DFT results

We ran r²SCAN on a boron interstitial defect (B_{i}) in cubic CdS in F-43m, No. 216 and found that its nearest-neighbour distance d_NN of B (neighbour: S), charge +3 is 1.84 Å and its nearest-neighbour distance d_NN of B (neighbour: S), charge +1 is 1.66 Å.